Formula, Symmetry, Case, Method, Remark, ΔE_sub [eV]
rhombohedral K2MnGeF6, R-3, "Ag_Ge, 1 of 4 replaced", HSE, doubtful: it includes the strain energy of another functional's geometry, 1.68
hexagonal LaNbSi3, P63/mmc, "Sr_La, 1 of 6 replaced", PET-MAD-S 1.6 (machine-learned potential), -, 1.27